Simulation summary

(111) ISF in zb-Cd₀.₇₅Hg₀.₂₅Te (random alloy), no solute redistribution
functional: PBEsol on r²SCAN geometries
remark: the same calculation in r2SCAN missed its lab check
stacking fault energy: 15.2 mJ/m²